Q: What does r²SCAN give for the (110) ordered TlBr0.8I0.2 surface (space group I4/mmm) (6.6 Å thin film)?
A: The E_vac − E_VBM is 5.41 eV.

Task: estimate the GGA-PBEsol result for Re_W (site 2 of 3) in W7Mo5 (space group Cmmm) (1 out of 14).
Answer: near-Fermi-level density of states (DOS, window half-width ≈ 0.4 eV) 0.595 states/eV per atom

Q: What does GGA-PBEsol give for the (110) TiPt2Al surface (space group P4/mmm) (8.0 Å thin film)?
A: The near-Fermi-level density of states (DOS, window half-width ≈ 0.2 eV) is 0.901 states/eV per atom.

Q: What does r2SCAN+D3(BJ)+SOC give for V_Te^0 in Cu2Te (space group C2/m) (24-atom simulation cell)?
A: The near-Fermi-level density of states (DOS, window half-width ≈ 0.4 eV) is 0.271 states/eV per atom.

Q: What does r2SCAN+rVV10 give for V3Ru2 (space group P4/mmm)?
A: The cell volume per atom is 13.2 Å³ per atom.

Task: estimate the rev-vdW-DF2 result for Sn4Ge10SiC (space group P1) (remark: doubtful: it includes the strain energy of another functional's geometry).
Answer: formation energy referenced to the Cm phases of Sn2Ge5Si and Sn2Ge5C 8.523 meV per atom

Task: estimate the r²SCAN result for W_Ti (site 3 of 3) in Ti5Pd (space group Cmmm) (5% W doping).
Answer: near-Fermi-level density of states (DOS, window half-width ≈ 0.4 eV) 1.223 states/eV per atom

Q: What does r²SCAN give for the (001) Tl2CdGeS4 surface (space group I-42m) (6.5 Å thin film)?
A: The E_vac − E_VBM is 5.79 eV.

Task: estimate the HSE result for Pb2SnBr6 (space group R-3m).
Answer: calculated largest spacing between adjacent energy levels near the Fermi level 2.779 eV and calculated energy separation between the highest filled and lowest empty states 2.779 eV

Q: What does GAM give for a sheet of WMo2S6?
A: The E_vac − E_VBM is 5.79 eV.

Q: What does PBE0+SOC give for Sb_As^0 (site 1 of 4) in InGa6As4Sb3 (space group P1) (28-atom simulation cell)?
A: The calculated largest spacing between adjacent energy levels near the Fermi level is 1.074 eV and the calculated energy separation between the highest filled and lowest empty states is 1.074 eV.

Q: What does HSE give for V_O^0 (site 4 of 8) in MgGeNb2O8 (space group Cm) (36-atom supercell, referenced to the pure elements)?
A: The formation energy is 5.77 eV.

Task: estimate the HSE result for CaGa2SiN4 (space group I-42m).
Answer: cell volume per atom 11.7 Å³ per atom

Q: What does PET-MAD-S 1.6 (machine-learned potential) give for Ag_Al in tetragonal Pt3Al (space group P4/mbm) (1 out of 8) (remark: doubtful)?
A: The substitution energy E_sub is 3.31 eV.

Task: estimate the GGA-PBEsol result for a neutral B vacancy in CeNi4B (space group P6/mmm) (36-atom cell).
Answer: near-Fermi-level density of states (DOS, window half-width ≈ 0.4 eV) 1.317 states/eV per atom

Task: estimate the GGA-PBEsol result for V_Pd^0 (next to 2 Au, 2 Fe and 8 Pd) in Fe2Pd6Au (space group Fmmm) (27-atom simulation cell).
Answer: near-Fermi-level density of states (DOS, window half-width ≈ 0.4 eV) 0.823 states/eV per atom, electron spin polarization in an energy window around EF -45.10 %, cell spin magnetic moment 24.81 μB and max. atomic spin moment ms 3.240 μB

Task: estimate the r²SCAN result for the (11-20) Pt3Ni surface (space group R-3m) (4.1 Å thin film).
Answer: surface energy σ 2.21 J/m²

Task: estimate the HSE result for Au_Sn in chalcopyrite CdSnAs2 (1 out of 8).
Answer: calculated energy separation between the highest filled and lowest empty states 0.000 eV

Q: What does GGA-PBEsol give for a (10-11) thin film of RhPt (≈9-Å-thick layer, film plane {533} in the underlying cubic frame, outermost Pt exchanged for Ni)?
A: The calculated energy band gap is 0.00 eV.

Task: estimate the r²SCAN result for LaNi2O4 (space group C2/c).
Answer: lattice parameter a 8.191 Å, lattice parameter b 9.688 Å and c lattice constant 5.794 Å

Q: What does MACE-MPA-0 (machine-learned potential) give for ordered Cd0.125Hg0.125Zn0.75Te0.875Se0.125 (space group Cm)?
A: The cell volume per atom is 30.7 Å³ per atom.

Q: What does HSE give for Ta3B4 (space group Immm)?
A: The near-Fermi-level density of states (DOS, window half-width ≈ 0.4 eV) is 0.231 states/eV per atom.

Q: What does r²SCAN give for a neutral Co vacancy in MnCoGe (space group P31m) (27-atom cell, from the pure elements) (remark: doubtful: it relaxed to a cell whose proportions differ from the given one's by over 8%)?
A: The formation energy is 0.62 eV.

Task: estimate the r²SCAN result for Nb4Ni3PtSi8 (space group I-42m).
Answer: E_f -0.58 eV atom⁻¹